formula & space group & theory & result \\
\hline
PtNa$_2$Se$_2$ & Cmc2$_1$, no. 36 & DFT-r2SCAN & electronic dielectric constant 6.68 \\
Ni$_3$Na$_2$S$_4$ & Fmmm, no. 69 & DFT-r2SCAN & electronic dielectric constant 7.98; minimum optical vibrational frequency 41 1/cm; frequency of the highest optical mode at the Γ point (LO–TO splitting included) 387 1/cm; frequency ω for in-phase motion of sodium and its periodic copies 105 1/cm \\
AlMg$_2$Na$_5$F$_{12}$ & R3, no. 146 & DFT-r2SCAN & electronic dielectric constant 1.86; minimum optical vibrational frequency 74 1/cm; frequency of the highest optical mode at the Γ point (LO–TO splitting included) 674 1/cm; 1/ε$_∞$ − 1/ε_0 0.391 \\
ThCu$_2$Tl$_2$Te$_4$ & C2/m, no. 12 & DFT-r2SCAN & electronic dielectric constant 11.05 \\
AlNaCs$_2$Sb$_2$ & Ibam, no. 72 & DFT-r2SCAN & electronic dielectric constant 6.53; lowest zone-centre optical mode frequency 46 1/cm; frequency of the highest optical mode at the Γ point (LO–TO splitting included) 280 1/cm \\
CsTlRe2O8 & R-3 & DFT-r2SCAN & electronic dielectric constant 2.96 \\
KScCr2O8 & P-3 & DFT-r2SCAN & electronic dielectric constant 3.38; minimum optical vibrational frequency 23 1/cm; frequency of the highest optical mode at the Γ point (LO–TO splitting included) 1052 1/cm; highest principal index of refraction 1.88; largest principal Born effective charge of Sc 5.96 e \\
KNO$_3$ phase II & - & DFT-r2SCAN & electronic dielectric constant 2.08; minimum optical vibrational frequency 57 1/cm; frequency of the highest optical mode at the Γ point (LO–TO splitting included) 1478 1/cm; 1/ε$_∞$ − 1/ε_0 0.243 \\
TaTiN$_3$ & R3c, no. 161 & DFT-r2SCAN & electronic dielectric constant 13.30; lowest zone-centre optical mode frequency 5 1/cm; frequency of the highest optical mode at the Γ point (LO–TO splitting included) 855 1/cm \\
SrCsCl$_3$ & Pnma, no. 62 & DFT-r2SCAN & electronic dielectric constant 2.52 \\
UB$_2$O$_6$ & C2, no. 5 & DFT-r2SCAN & electronic dielectric constant 3.20 \\
CuAgTl$_2$S$_2$ & P2$_1$/m, no. 11 & DFT-r2SCAN & electronic dielectric constant 10.81; minimum optical vibrational frequency 19 1/cm; frequency of the highest optical mode at the Γ point (LO–TO splitting included) 318 1/cm; frequency ω for in-phase motion of copper and its periodic copies 135 1/cm \\